Calculated properties

When Cu9FeSrP4 [C2/m, No. 12] is calculated with DFT-PBE, the V/N is 14.0 Å³ per atom.
We ran DFT-PBE on Mo3ReS5Se3 [Pm] (+0.75% biaxial strain in the (001) plane) and found that its average DOS within approximately ±0.4 eV of the Fermi level is 0.269 states/eV per atom.